Calculations on an O atom (bonded to 2 In and 2 Zn; 3.66 Å from the defect) at an O vacancy (charge +2; the missing O was bonded to 4 Zn; nearest metals Zn at 1.9 Å, Zn at 2.0 Å, Zn at 2.1 Å, Zn at 2.9 Å and Zn at 3.3 Å) in amorphous In-Zn oxide (In:Zn = 1:5) with HSE06 on r2SCAN geometries (remark: such values missed their lab check; a learned potential made the glass) yield a C_Q (e²qQ/h) of ¹⁷O of -2.31 MHz. Calculations on an O atom (neighbours Zn at 1.87 Å (which has 4 O), Ga at 1.87 Å (3 O), Zn at 1.91 Å (4 O); 2.42 Å from the defect) at an O vacancy (charge 0; the missing O was bonded to 1 Ga and 3 Zn; nearest metals Ga at 1.5 Å, Zn at 1.6 Å, Zn at 2.7 Å, Zn at 2.8 Å and Zn at 3.1 Å) in amorphous gallium-zinc oxide (1:5 Ga:Zn) with LAK on r2SCAN geometries (remark: such values missed their lab check; a learned potential made the glass) yield a C_Q (e²qQ/h) of ¹⁷O of 4.16 MHz and an EFG tensor asymmetry of 0.41. With LAK on r2SCAN geometries, we obtain for an O atom (bonded to 2 Ga and 1 Zn; 3.54 Å from the defect) at interstitial H (charge -1; as H on metal; nearest metals Ga at 1.7 Å, Zn at 1.9 Å, Ga at 2.5 Å, Ga at 2.6 Å and Ga at 3.2 Å) in amorphous mixed oxide of indium, gallium and zinc in the atomic proportions 1:4:1 (remark: such values missed their lab check; a learned potential made the glass; usually not the lowest form at this charge) a C_Q (e²qQ/h) of ¹⁷O of 4.47 MHz. With HSE06 on r2SCAN geometries, we obtain for an O atom (bonded to 1 In and 2 Ga; 3.57 Å from the defect) at interstitial H (charge -1; as a hydroxyl; nearest metals In at 2.5 Å, In at 2.5 Å, In at 2.5 Å, Ga at 2.9 Å and Ga at 3.1 Å) in amorphous indium-gallium oxide (1:2 In:Ga) (remark: such values missed their lab check; a learned potential made the glass; metals trap two of the electrons, and in HSE06 such forms are almost never as stable as charge +1; includes a lasting rearrangement of the glass) a C_Q (e²qQ/h) of ¹⁷O of 3.42 MHz.